{"formula": "RhPt3B2", "sg": "C2/m", "xc": "r2SCAN", "reflectivity at 450 nm [%]": 45, "reflectivity at 550 nm [%]": 48, "reflectivity at 633 nm [%]": 51, "reflectivity at 650 nm [%]": 52}
{"formula": "Mg3Ga2Al", "sg": "#72", "xc": "r2SCAN", "reflectivity at 450 nm [%]": 77, "reflectivity at 550 nm [%]": 74, "reflectivity at 633 nm [%]": 71, "reflectivity at 650 nm [%]": 70}
{"formula": "C13H9BCl3N", "sg": "P-1", "xc": "r2SCAN+rVV10", "electron mass 12° off the [10−1] direction [m_0]": 1.0, "electron mass 5° off the [1−10] direction [m_0]": 3.8, "electron mass 4° off the [111] direction [m_0]": 27}
{"formula": "potassium trichlorocuprate(I) (K2CuCl3)", "sg": "#62", "xc": "r2SCAN+rVV10 shifted to the HSE06 gap", "long-wavelength limit of the optical refractive index n∞": 1.68, "high-frequency relative permittivity": 2.82, "real refractive index (589 nm)": 1.70, "birefringence in the long-wavelength limit": 0.027, "Δn at 589 nm": 0.034, "reciprocal dispersive power": 39}
{"formula": "Sc5Ni2Al4", "sg": "Pbam", "xc": "r2SCAN", "density of states at the Fermi level [per eV per atom]": 0.60}
{"formula": "SrAu2Sb2", "sg": "#129", "xc": "r2SCAN+rVV10", "mean imaginary dielectric constant ε₂ due to interband transitions at wavelengths of 800 to 2500 nm": 18}
{"formula": "La8SnGe5", "sg": "I-4", "xc": "r2SCAN", "single-crystal elastic constant C11 [GPa]": 97.6, "single-crystal elastic constant C12 [GPa]": 25.2, "single-crystal elastic constant C13 [GPa]": 26.1, "single-crystal elastic constant C33 [GPa]": 105, "single-crystal elastic constant C44 [GPa]": 26.0, "single-crystal elastic constant C66 [GPa]": 23.9}
{"formula": "Sr2RuGa6", "sg": "#164", "xc": "r2SCAN", "reflectivity at 450 nm [%]": 58, "reflectivity at 550 nm [%]": 62, "reflectivity at 633 nm [%]": 66, "reflectivity at 650 nm [%]": 66}
{"formula": "CuCrF6", "sg": "R-3", "xc": "r2SCAN+U", "dE_g/dP [meV/GPa]": 7.4, "calculated band gap volume deformation potential [eV]": -0.39, "calculated logarithmic volume derivative of the minimum direct bandgap [eV]": -0.16, "logarithmic volume derivative of the magnetic moment": -0.06, "inverse volume compressibility [GPa]": 52.2}
{"formula": "Pd5Si", "sg": "C2/m", "xc": "r2SCAN", "formation enthalpy [eV/atom]": -0.35}
{"formula": "Sr2ZrGeS5", "sg": "#36", "xc": "r2SCAN+SOC", "spin splitting of the valence band [meV]": 0.00, "conduction-band spin splitting [meV]": 0.00}
{"formula": "bilayer Ruddlesden–Popper La3Ni2O7", "sg": "#63", "xc": "r2SCAN+U", "La 5d orbital occupancy per atom": 1.2, "occupied La 5d band center relative to the Fermi level [eV]": -3.57, "La 4f orbital occupancy per atom": 0.2, "occupied La 4f band center relative to the Fermi level [eV]": -2.70, "Ni 3d orbital occupancy per atom": 8.1, "occupied Ni 3d band center relative to the Fermi level [eV]": -3.79}
{"formula": "Sr2GdPaO6", "sg": "#225", "xc": "r2SCAN", "distance to the convex hull [meV atom⁻¹]": 157, "cohesive energy (E_coh) [eV/atom]": 6.53, "ρ [g/cm^3]": 6.48, "ΔHf (incl. SOC) [eV/atom]": -3.438}
{"formula": "C2H8ONI", "sg": "P-1", "xc": "r2SCAN+rVV10", "formation enthalpy [eV/atom]": -0.43}
{"formula": "BaPbTeO6", "sg": "P312", "xc": "r2SCAN", "density of states effective mass for electrons [m_0]": 0.50, "300 K effective density of conduction-band states NC [cm^-3]": 8.9e+18, "energy of the next conduction band above the lowest one [eV]": 2.65, "effective mass of holes [m_0]": 7.4, "DOS effective mass m*_DOS (holes) [m_0]": 15, "300 K effective density of valence-band states NV [cm^-3]": 1.5e+21}
{"formula": "Pd6Cu2Ag", "sg": "#69", "xc": "r2SCAN", "volume [Å³ per atom]": 14.5}
{"formula": "CuMnAu2O6", "sg": "#15", "xc": "r2SCAN+U", "density of states effective mass for electrons [m_0]": 2.9, "300 K effective density of conduction-band states NC [cm^-3]": 1.2e+20, "energy of the next same-spin conduction band above the lowest conduction band [eV]": 0.06, "effective mass of holes [m_0]": 5.2, "DOS effective mass m*_DOS (holes) [m_0]": 5.5, "300 K effective density of valence-band states NV [cm^-3]": 3.2e+20}
{"formula": "La2IrAgZn4", "sg": "#38", "xc": "r2SCAN", "mean La Bader volume [Å^3]": 22.1, "mean Ir Bader volume [Å^3]": 24.9, "mean Ag Bader volume [Å^3]": 21.6, "mean Zn Bader volume [Å^3]": 17.4}
{"formula": "Na3AgU2Se6", "sg": "#12", "xc": "r2SCAN+rVV10", "U local moment [Bohr magnetons]": 2.03}
{"formula": "Gd6IrCl10", "sg": "#2", "xc": "r2SCAN+rVV10", "distance to the convex hull [meV atom⁻¹]": 20, "cohesive energy (E_coh) [eV/atom]": 4.98, "ρ [g/cm^3]": 5.18, "ΔHf (incl. SOC) [eV/atom]": -2.247}
{"formula": "CsY(BH4)4", "sg": "#88", "xc": "r2SCAN", "volume [Å³ per atom]": 12.2}
{"formula": "KIn4", "sg": "#139", "xc": "r2SCAN", "Bader partial charge averaged over K sites [e]": 0.76, "Bader partial charge averaged over In sites [e]": -0.19}
{"formula": "ordered Ba0.25Ca0.75Se", "sg": "#123", "xc": "r2SCAN+rVV10", "electron eff. mass (ab plane) [m_0]": 0.31, "effective mass of electrons along the crystallographic c axis [m_0]": 1.9}
{"formula": "Rb2NbCl6", "sg": "#225", "xc": "r2SCAN+rVV10", "300 K effective density of valence-band states NV [cm^-3]": 6.1e+20, "E(VB) − E(VB−1) in the spin channel of the valence-band maximum [eV]": 2.40, "energy separation between the spin-up and spin-down valence-band maxima [eV]": 2.44}